Task: estimate the vdW-DF2 result for C2MgN4Zn in P2/m.
Answer: m_e* 0.53 mₑ

Task: estimate the r²SCAN result for Y2ScGaN4 in C2/m.
Answer: m_e* 0.32 mₑ

Q: What does PBEsol give for Br4Cl2Cs2KMo in I4/mmm (remark: doubtful)?
A: The m_e* is 1.55 mₑ.

Q: What does r²SCAN give for TlO3Cl in R3m?
A: The m_e* is 0.64 mₑ.

Q: What does LDA give for a sheet of Te2As2S in R-3m (1 layer)?
A: The m_e* is 0.09 mₑ.

Task: estimate the r²SCAN result for Na3Sr3AsPSb in P-6.
Answer: m_e* 0.22 mₑ

Q: What does PBEsol give for AgGaSeS in Pc?
A: The m_e* is 0.09 mₑ.

Q: What does vdW-DF-cx give for HfSnS4 in Pmc21 (remark: doubtful: the gap is so narrow that the bands may be inverted)?
A: The m_e* is 0.62 mₑ.

Task: estimate the r2SCAN+D3(BJ) result for Hg3Mg6S5SeTe3 in P31m.
Answer: m_e* 0.14 mₑ

Task: estimate the r²SCAN result for Br18Mg3MnSn2 in P-1 (remark: doubtful).
Answer: m_e* 2.54 mₑ

Q: What does r²SCAN give for AlCs2H5 in P4/mmm?
A: The m_e* is 0.61 mₑ.

Q: What does HSE06 give for Ag2SeSnTe2 in Cmc2_1?
A: The m_e* is 0.08 mₑ.

Q: What does rVV10 give for an isolated sheet of H2LiN in C2/c (layer count 2)?
A: The m_e* is 0.58 mₑ.

Q: What does PBEsol+D3(BJ) give for Br6CsI3Rb2 in C2/m?
A: The m_e* is 0.73 mₑ.

Task: estimate the HISS+SOC result for CdPb5S6 in C2/m (remark: doubtful).
Answer: m_e* 0.21 mₑ

Q: What does SCAN+rVV10 give for MgAg2SiSSe3 in Cm?
A: The m_e* is 0.18 mₑ.

Q: What does r²SCAN give for MgBeSi2As3P in P1?
A: The m_e* is 0.38 mₑ.

Task: estimate the TM result for an isolated sheet of CrISe in P2_1/m (1L).
Answer: m_e* 0.61 mₑ

Task: estimate the LDA result for a sheet of TeS2 in C2 (1 layer).
Answer: m_e* 0.62 mₑ

Task: estimate the PBEsol result for Br5ClK2S in I4mm.
Answer: m_e* 0.32 mₑ

Task: estimate the PBEsol+D3 result for RbLiH2Cl4 in I222.
Answer: m_e* 0.44 mₑ

Task: estimate the PBEsol result for AuCuO4Rb10Te2 in I4/mmm.
Answer: m_e* 0.54 mₑ

Q: What does PBEsol give for CdRbSe2Tl in C2/m?
A: The m_e* is 0.59 mₑ.

Q: What does SCAN+rVV10 give for Au2CaS4Si in I222?
A: The m_e* is 0.28 mₑ.

Q: What does r²SCAN give for In2GaAl2P3Sb2 in C2?
A: The m_e* is 0.13 mₑ.

Q: What does MGGAC give for Ca2H4Pd in I4/mmm?
A: The m_e* is 0.23 mₑ.

Task: estimate the r2SCAN+D3(BJ) result for a sheet of AsSe2 in C2/m (2 layers).
Answer: m_e* 0.23 mₑ

Task: estimate the HSEsol result for InNi2SbZr2 in I-42d (remark: doubtful).
Answer: m_e* 0.37 mₑ

Q: What does r²SCAN give for La2NaS2Se2Tl in P2/m?
A: The m_e* is 0.84 mₑ.

Task: estimate the HISS result for Cd2MgSe4Zn in P3m1.
Answer: m_e* 0.16 mₑ

Q: What does TASK give for Ac4Ag4O4S3Se in I4mm?
A: The m_e* is 0.34 mₑ.

Q: What does r²SCAN give for CsRbSe4Y2 in P-6m2?
A: The m_e* is 0.53 mₑ.